- SiCl4* → SiCl3* + Cl* on Si-terminated Mo3Si(110) with 4.4 Cl nm⁻² preadsorbed, A = 1.35 nm²: harmonic transition-state theory on RPBE//rev-vdW-DF2 (remark: any barrier to entering the layer is left out; DFT didn't follow the whole path) log10 of the reactive sticking probability at 300 °C, assuming no blocking by the layer -13.8
- reaction Ir(EtCp)(chd)* → Ir(chd)* + (EtCp)* on Ir(111) precovered with 5.6 CO per nm², 1.61 nm² cell, chd: 1,3-cyclohexadiene: harmonic transition-state theory on optB88-vdW//rev-vdW-DF2 (remark: the same calculation in rev-vdW-DF2 missed its lab check on clean surfaces' barriers; any barrier to entering the layer is left out; DFT didn't follow the whole path; the saddle is mainly another motion than the bond's breaking; may be too fast, as any rise to the separated fragments isn't counted) log10 of the reactive sticking probability at 300 °C, assuming no blocking by the layer -1.2
- reaction Mo((CH3)3CN)2Cl2* → Mo((CH3)3CN)2Cl* + Cl* on Mo(110) precovered with 9.1 NH per nm², A = 1.75 nm²: harmonic transition-state theory on r²SCAN+rVV10//rev-vdW-DF2 (remark: the same calculation in rev-vdW-DF2 missed its lab check on clean surfaces' barriers; the layer has a lower arrangement that the search missed; the barrier may be far too high, as the path may not begin at the reactant's lowest pose; no saddle was found on the path; may be too fast, as any rise to the separated fragments isn't counted) log10 of the reactive sticking probability at 300 °C, assuming no blocking by the layer 0.0
- reaction Rh(acac)(cod)* → Rh(CH3C(O)CHC(CH2)O)(cod)* + H* on Rh(211) precovered with 5.6 Al per nm², 1.78 nm² cell, acac: acetylacetonate, cod: 1,5-cyclooctadiene: harmonic transition-state theory on rev-vdW-DF2 (remark: this method missed its lab check on clean surfaces' barriers; may be too fast, as any rise to the separated fragments isn't counted) base-10 logarithm of the reactive sticking coefficient at 300 °C 0.0
- reaction SiH3CH3* → CH3* + SiH3* on Si-terminated C54-TiSi2(111) precovered with 17.6 Ti per nm², A = 1.36 nm²: harmonic transition-state theory on optB88-vdW//rev-vdW-DF2 (remark: the same calculation in rev-vdW-DF2 missed its lab check on clean surfaces' barriers; the barrier may be far too high, as the path may not begin at the reactant's lowest pose; the program warned about an electronic state; the path may rise further; only an estimate, as no saddle converged; further bonds break past the saddle) base-10 logarithm of the reactive sticking coefficient at 300 °C 0.0
- hydrogen transfer to the surface (Si3H8* → SiH3SiH2SiH2* + H*) on tetragonal WSi2(112) with Si termination and an initial Si adatom density of 14.5 nm⁻², A = 1.24 nm²: harmonic transition-state theory on optB88-vdW//rev-vdW-DF2 (remark: the same calculation in rev-vdW-DF2 missed its lab check on clean surfaces' barriers; the barrier may be far too high, as the path may not begin at the reactant's lowest pose; the search may have missed a lower arrangement of the layer) base-10 logarithm of the reactive sticking coefficient at 300 °C -2.9
- the reaction Co(CH2CHCH2)(CO)3* → Co(CH2CHCH2)(CO)2* + CO* on Co/Si-terminated CoSi(100) precovered with 2.6 CH2CHCH2 per nm², 1.56 nm² cell: harmonic transition-state theory on rev-vdW-DF2 (remark: this method missed its lab check on clean surfaces' barriers; the barrier may be too high, as the path starts above the reactants' lowest state; any barrier to entering the layer is left out; may be too fast, as any rise to the separated fragments isn't counted) log10 of the reactive sticking probability at 300 °C, assuming no blocking by the layer -1.4
- dissociation of adsorbed RuF5 into RuF4* and F* on Al-terminated RuAl(100) bearing 4.7 C2H5 per nm², A = 1.07 nm²: harmonic transition-state theory on optB88-vdW//rev-vdW-DF2 (remark: the same calculation in rev-vdW-DF2 missed its lab check on clean surfaces' barriers; the layer rearranges into a higher form than its reference, and a lower one may exist; may be too fast, as any rise to the separated fragments isn't counted) log10 of the reactive sticking probability at 300 °C, assuming no blocking by the layer 0.0
- elementary step RuCl2(CO)3* → RuCl2(CO)2* + CO* over Ru(0001) in the presence of 7.9 preadsorbed NH species per nm², A = 1.02 nm²: harmonic transition-state theory on rev-vdW-DF2 (remark: this method missed its lab check on clean surfaces' barriers; the barrier may be too high, as the path starts above the reactants' lowest state; the layer rearranges into a higher form than its reference, and a lower one may exist; may be too fast, as any rise to the separated fragments isn't counted) log10 of the reactive sticking probability at 300 °C, assuming no blocking by the layer 0.0
- AlCl3* → AlCl2* + Cl* on F-precovered, Al-terminated Al3Ti(110) (15.0 F/nm²), A = 1.4 nm²: harmonic transition-state theory on rev-vdW-DF2 (remark: this method missed its lab check on clean surfaces' barriers; the saddle has no imaginary mode on a rigid slab; the surface itself rearranges; counts from the reactant's rearranged layer; may include a further rebuilding of the surface; any barrier to entering the layer is left out; may be too fast, as any rise to the separated fragments isn't counted) log10 of the reactive sticking probability at 300 °C, assuming no blocking by the layer -0.8
- reaction Ni(CH2CHCH2)(Cp)* → Ni(CH2CHCH)(Cp)* + H* on Ni-terminated δ-Ni2Si(100) (axes b < a < c) precovered with 2.9 N(CH3)2 per nm², A = 1.05 nm²: harmonic transition-state theory on RPBE//rev-vdW-DF2 (remark: the surface itself rearranges; the layer rearranges into a higher form than its reference, and a lower one may exist; may be too fast, as any rise to the separated fragments isn't counted) log10 of the reactive sticking probability at 300 °C, assuming no blocking by the layer -25.6
- the reaction ScCp2Cl* → ScCpCl* + (Cp)* on Al/Sc-terminated Al3Sc(111) precovered with 10.3 H per nm², 2.03 nm² cell: harmonic transition-state theory on RPBE//rev-vdW-DF2 (remark: any barrier to entering the layer is left out; DFT didn't follow the whole path; may be too fast, as any rise to the separated fragments isn't counted) log10 of the reactive sticking probability at 300 °C, assuming no blocking by the layer -19.3
- reaction NiCp(NO)* → Ni(cyclo[CCHCHCHCH])(NO)* + H* on Ni/Si-terminated NiSi(111) precovered with 4.3 I per nm², A = 1.16 nm²: harmonic transition-state theory on r²SCAN+rVV10//rev-vdW-DF2 (remark: the same calculation in rev-vdW-DF2 missed its lab check on clean surfaces' barriers; the barrier may be too high, as the path starts above the reactants' lowest state; the layer rearranges into a higher form than its reference, and a lower one may exist; may be too fast, as any rise to the separated fragments isn't counted) log10 of the reactive sticking probability at 300 °C, assuming no blocking by the layer -2.1
- adsorbed Al(CH3)3 splitting into adsorbed Al(CH3)2 and adsorbed CH3 on the Al-terminated (110) facet of Al3Ta, precovered with 8.6 CH3O nm⁻², A = 1.4 nm²: harmonic transition-state theory on optB88-vdW//rev-vdW-DF2 (remark: the same calculation in rev-vdW-DF2 missed its lab check on clean surfaces' barriers; the layer has a lower arrangement that the search missed; the saddle has no imaginary mode on a rigid slab; the surface itself rearranges; the layer rearranges into a higher form than its reference, and a lower one may exist; getting through the layer probably has a higher barrier) log10 of the reactive sticking probability at 300 °C, assuming no blocking by the layer -21.2
- NbCl5* → NbCl4* + Cl* on Nb-precovered, Si-terminated NbSi2(10-12) (16.9 Nb/nm²), A = 1.53 nm²: harmonic transition-state theory on optB88-vdW//rev-vdW-DF2 (remark: the same calculation in rev-vdW-DF2 missed its lab check on clean surfaces' barriers; the surface itself rearranges; counts from the reactant's rearranged layer; the top may be too high, as its layer is in a higher form than the reactant's; the layer is metastable; only an estimate, as no saddle converged; may be too fast, as any rise to the separated fragments isn't counted) base-10 logarithm of the reactive sticking coefficient at 300 °C 0.0
- reaction TiF4* → TiF3* + F* on Al-terminated γ-TiAl(110) precovered with 6.6 C2H5 per nm², A = 1.37 nm²: harmonic transition-state theory on r²SCAN+rVV10//rev-vdW-DF2 (remark: the same calculation in rev-vdW-DF2 missed its lab check on clean surfaces' barriers; the surface itself rearranges; the layer rearranges into a higher form than its reference, and a lower one may exist; may include a further rebuilding of the surface; any barrier to entering the layer is left out; the slab's lower magnetic state isn't used; may be too fast, as any rise to the separated fragments isn't counted) log10 of the reactive sticking probability at 300 °C, assuming no blocking by the layer -1.6